Calculated properties

Q: What does r²SCAN+rVV10 give for Eu2I3Br [Pmc21]?
A: The calculated gap's slope with the logarithm of the volume is 1.59 eV, the gap's slope with pressure is -61.2 meV per GPa, the calculated least direct gap's slope with the logarithm of the volume is 1.57 eV and the growth of the moments for 1% more volume is 0.00 %.